Calculated properties

When Al(C2H5)3I adsorbed on the Al/Cu-terminated (001) surface of η2-CuAl, indexed with b < c < a is calculated with rev-vdW-DF2, the minimum adsorbate–surface C–Al distance is 2.08 Å, the minimum adsorbate–surface I–Al distance is 2.83 Å, the longest intra-adsorbate Al-C bond length is 2.26 Å, the largest C-C bond length inside the adsorbate is 1.54 Å and the length of the Al–I bond in the adsorbed state is 2.73 Å.